{"compound": "CaCO3", "space_group": "P-1", "system": "(-111) surface, ending in 2 O over O", "method": "r²SCAN", "offset of occupied surface levels above the VB edge [eV]": 0.16, "directionally averaged tensile surface stress [N/m]": 0.9}
{"compound": "huanghoite (BaCe(CO₃)₂F)", "system": "(0001) slab, terminated by a half-occupied layer of Ba over F", "method": "r²SCAN+U", "change in distance of the outermost Ba atoms from the slab midplane on relaxation [Å]": -0.29}
{"compound": "MgCd₂Se₃ (100)", "space_group": "#44", "system": "terminated by MgCd₂Se₃ over MgCd₂Se₃, from the bulk band edges", "method": "HSE06", "VBM depth below vacuum [eV]": 6.5}
{"compound": "KScMo₂O₈ (0001)", "space_group": "#164", "system": "terminated by a half-occupied layer of KO₂ over Mo, from the bulk band edges", "method": "r²SCAN", "VBM depth below vacuum [eV]": 7.0}
{"compound": "Zr0.75Ru0.25O2", "space_group": "P21/c", "system": "random alloy", "method": "r²SCAN", "E_form [eV atom⁻¹]": -3.0}
{"compound": "MgNiO3", "space_group": "R-3", "system": "(0001) surface, ending in Mg over 3 O, from the bulk band edges", "method": "HSE06", "VBM depth below vacuum [eV]": 9.3}
{"compound": "Er₃CuSnS₇", "space_group": "#173", "system": "Sn on the Er site, optimal growth conditions for forming the defect", "method": "r²SCAN with HSE06 band edges", "formation energy E_f of the defect with charge +1 for a Fermi level at the top of the valence band [eV]": 0.17, "formation energy E_f of the defect with charge 0 for a Fermi level at the top of the valence band [eV]": 0.92, "formation energy E_f of the defect with charge -1 for a Fermi level at the top of the valence band [eV]": 1.72}
{"compound": "rock-salt CaS", "system": "S vacancy migration, doubly positive", "method": "r²SCAN", "remark": "not checked against measurements", "migration energy for a single jump over the shortest distance (4.03 Å) [eV]": 1.94}
{"compound": "BaSr3O4", "space_group": "Cmmm", "system": "neutral O vacancy, site 4h at 0.26 0 0.5, O-rich", "method": "r²SCAN", "defect formation energy (no ionic relaxation) [eV]": 6.97}
{"compound": "SrMg₂Bi₂", "space_group": "#164", "system": "C substitutional on Bi, optimal growth conditions for forming the defect", "method": "r²SCAN+rVV10 with HSE06 band edges", "E_form (EF at midgap) [eV]": 2.37}
{"compound": "Cu₃Nb₂O₈", "space_group": "#2", "method": "r²SCAN", "E_form [eV atom⁻¹]": -1.9}
{"compound": "Zn2VN3", "space_group": "Cmc21", "system": "V vacancy, in equilibrium with the phases into which the crystal would decompose", "method": "r²SCAN with HSE06 band edges", "formation energy E_f of the defect with charge +3 for a Fermi level at the top of the valence band [eV]": 1.39, "formation energy E_f of the defect with charge +2 for a Fermi level at the top of the valence band [eV]": 2.77, "formation energy E_f of the defect with charge +1 for a Fermi level at the top of the valence band [eV]": 3.33, "formation energy E_f of the defect with charge -1 for a Fermi level at the top of the valence band [eV]": 7.35, "formation energy E_f of the defect with charge -2 for a Fermi level at the top of the valence band [eV]": 9.87, "formation energy E_f of the defect with charge -3 for a Fermi level at the top of the valence band [eV]": 12.01}
{"compound": "Sc₄AsSe₄ (110)", "space_group": "#87", "system": "terminated by Se over Sc and Se", "method": "r²SCAN", "electron work function [eV]": 3.7}
{"compound": "Ba₂Ag(PO₄)₂ (001)", "space_group": "#12", "system": "terminated by O over O and Ba", "method": "r²SCAN", "directionally averaged tensile surface stress [N/m]": 0.8}
{"compound": "LiYCu2P2", "space_group": "P-3m1", "system": "(01-11) surface, ending in half a plane of Li over Cu", "method": "r²SCAN", "change in distance of the outermost Li atoms from the slab midplane on relaxation [Å]": -0.04}
{"compound": "Cu₂ZnSi₀.₇₅Ge₀.₂₅S₄", "space_group": "#31", "system": "random-alloy phase", "method": "r²SCAN", "E_form [eV atom⁻¹]": -0.6}
{"compound": "Li₂MoO₄ (112̄0)", "space_group": "#148", "system": "terminated by O over 2 O", "method": "r²SCAN", "offset of occupied surface levels above the VB edge [eV]": 0.57, "directionally averaged tensile surface stress [N/m]": -0.6}
{"compound": "hexagonal InGaO₃ (0001)", "space_group": "#194", "system": "terminated by a half-occupied layer of GaO over O, from the bulk band edges", "method": "r²SCAN", "VBM depth below vacuum [eV]": 7.2}
{"compound": "hexagonal La2O3", "space_group": "P-3m1", "system": "Au on La's site", "method": "HSE06", "trap level Et − Ev (+4/+3) [eV]": 0.33, "trap depth Ec − Et (+4/+3) [eV]": 4.95, "trap level Et − Ev (+3/+2) [eV]": 0.74, "trap depth Ec − Et (+3/+2) [eV]": 4.54, "trap level Et − Ev (+2/0) [eV]": 1.27, "trap depth Ec − Et (+2/0) [eV]": 4.01}
{"compound": "Tl₂AlF₅ (100)", "space_group": "#63", "system": "terminated by a half-occupied layer of Tl over F", "method": "r²SCAN", "calculated E_gap at the surface [eV]": 4.25}
{"compound": "chalcopyrite MgSiP₂", "space_group": "#122", "system": "Si self-interstitial", "method": "r²SCAN with HSE06 band edges", "remark": "further charges may be stable", "emission FWHM at 300 K for electron capture in charge state +2 [eV]": 0.43}
{"compound": "Rb₂(OH)Br", "space_group": "#11", "system": "Br vacancy", "method": "r²SCAN+rVV10 with HSE06 band edges", "trap level Et − Ev (+1/0) [eV]": 3.75, "trap depth Ec − Et (+1/0) [eV]": 1.30}
{"compound": "luzonite-type In₀.₂₅Ga₀.₇₅P", "system": "Ga self-interstitial, optimal growth conditions for forming the defect", "method": "r²SCAN with HSE06 band edges", "remark": "further charges may be stable", "formation energy E_f of the defect with charge +3 for a Fermi level at the top of the valence band [eV]": 1.47, "formation energy E_f of the defect with charge +2 for a Fermi level at the top of the valence band [eV]": 1.88, "formation energy E_f of the defect with charge +1 for a Fermi level at the top of the valence band [eV]": 2.32, "formation energy E_f of the defect with charge 0 for a Fermi level at the top of the valence band [eV]": 4.35}
{"compound": "Cs₂MnVS₄", "space_group": "#70", "system": "Cs vacancy migration, ion charge: 1, path: the easiest", "method": "r²SCAN+rVV10 on a learned potential's paths", "diffusion energy barrier [eV]": 0.58}